compound  space group  functional  remark  result
TaAlPb$_{2}$O$_{6}$  P4/mmm  HLE17  -  hole effective mass (harmonic mean over directions) 0.630 m0
ScTaO4  Cmmm  PBEsol  -  hole effective mass (harmonic mean over directions) 2.102 m0; polycrystalline shear modulus in the Voigt-Reuss-Hill approximation 96.21 GPa; Hill Young's modulus E$_{H}$ 249.2 GPa; Voigt-Reuss-Hill Poisson ratio ν$_{VRH}$ 0.295; isotropic aggregate V$_{P}$ 6.971 km s⁻¹
Sc$_{2}$Ca$_{2}$O$_{5}$  P4/mmm  BLYP  -  hole effective mass (harmonic mean over directions) 1.217 m0
SrNa2SiTe4  I-42m  PBEsol  -  hole effective mass (harmonic mean over directions) 0.682 m0
CdLiAgSiS$_{4}$  I-4  PBEsol  -  hole effective mass (harmonic mean over directions) 1.080 m0; polycrystalline shear modulus in the Voigt-Reuss-Hill approximation 18.98 GPa; Hill Young's modulus E$_{H}$ 51.00 GPa; C$_{11}$ 74.90 GPa; C$_{12}$ 51.46 GPa
TlAgRb$_{2}$I$_{4}$  P2/m  WC  doubtful  hole effective mass (harmonic mean over directions) 1.367 m0
HgZnAgI$_{5}$  P1  rev-vdW-DF2  -  hole effective mass (harmonic mean over directions) 0.843 m0; ΔE$_{mix}$ vs. P1 AgHg$_{2}$I$_{5}$ and P1 AgZn$_{2}$I$_{5}$ 3.221 meV/atom
Cu4Zr2Se3S3  Cm  PBEsol  doubtful: the gap is so narrow that the bands may be inverted  hole effective mass (harmonic mean over directions) 0.492 m0
HgNa$_{2}$SiS$_{4}$  I-42m  MS2  -  hole effective mass (harmonic mean over directions) 1.397 m0
HfZrSnS6  Cm  mBEEF  -  hole effective mass (harmonic mean over directions) 0.959 m0
La4SeS3At4  Cm  LDA  -  hole effective mass (harmonic mean over directions) 0.634 m0
HgPb$_{4}$S$_{5}$  R-3m  r²SCAN  -  hole effective mass (harmonic mean over directions) 0.355 m0
PbSnHf$_{2}$O$_{8}$  C2  r²SCAN  doubtful  hole effective mass (harmonic mean over directions) 2.605 m0
Ga4Se3STe2  Cm  r²SCAN  -  hole effective mass (harmonic mean over directions) 0.508 m0; ω$_{max}$(Γ) of the simulation cell 340.3 cm-1; ΔE$_{mix}$ vs. I41md Ga$_{2}$Se$_{2}$Te and I41md Ga$_{2}$S$_{2}$Te 0.625 meV/atom
AcK$_{2}$SbSe$_{4}$  P2/m  PBEsol  -  hole effective mass (harmonic mean over directions) 0.839 m0; polycrystalline shear modulus in the Voigt-Reuss-Hill approximation 19.17 GPa; Hill Young's modulus E$_{H}$ 48.41 GPa; Voigt-Reuss-Hill Poisson ratio ν$_{VRH}$ 0.263; isotropic aggregate V$_{P}$ 3.468 km s⁻¹
La$_{3}$Cs$_{3}$Te$_{5}$S  Cm  r²SCAN  doubtful  hole effective mass (harmonic mean over directions) 0.862 m0
Pb$_{7}$S$_{3}$Se$_{4}$  R3m  HSE06  doubtful  hole effective mass (harmonic mean over directions) 0.141 m0
Sr2LaRuO6  R-3  PBEsol  not the ground state; doubtful: the gap is so narrow that the bands may be inverted  hole effective mass (harmonic mean over directions) 3.539 m0
AlInTe$_{3}$  Cmc2$_{1}$  rVV10  doubtful: the gap is so narrow that the bands may be inverted  hole effective mass (harmonic mean over directions) 0.443 m0
NbSc$_{2}$KO$_{6}$  R3  LDA  doubtful  hole effective mass (harmonic mean over directions) 1.911 m0
ordered Mg$_{0.75}$Zn$_{0.25}$Cl$_{2}$  C2  r²SCAN  doubtful: it relaxed to a cell whose proportions differ from the given one's by over 8%  hole effective mass (harmonic mean over directions) 2.158 m0; polycrystalline shear modulus in the Voigt-Reuss-Hill approximation 4.27 GPa; Hill Young's modulus E$_{H}$ 10.56 GPa; ω$_{max}$(Γ) of the simulation cell 371.9 cm-1; Voigt-Reuss-Hill Poisson ratio ν$_{VRH}$ 0.237; isotropic aggregate V$_{P}$ 2.442 km s⁻¹
InAlWO6  P-31c  PBEsol  -  hole effective mass (harmonic mean over directions) 1.747 m0; polycrystalline shear modulus in the Voigt-Reuss-Hill approximation 82.90 GPa; Hill Young's modulus E$_{H}$ 215.0 GPa; C$_{11}$ 339.3 GPa; C$_{12}$ 143.0 GPa
GaSc$_{4}$B$_{3}$O$_{12}$  P-1  PBEsol  doubtful  hole effective mass (harmonic mean over directions) 2.389 m0
HfNa$_{2}$Cs$_{2}$Te$_{4}$  C222  PBEsol  -  hole effective mass (harmonic mean over directions) 0.855 m0